Compound, Space group, System, Theory, Remark, Average phonon energy for hole capture in charge state -1 [meV]
diamond-cubic Ge, Fd-3m, Nb on Ge's site, DD-RSH-CAM, "an unsure finite-size correction; a charge may not be stable; unreliable, as a larger cell changes the relaxation energy greatly; this method missed its lab check on levels", 20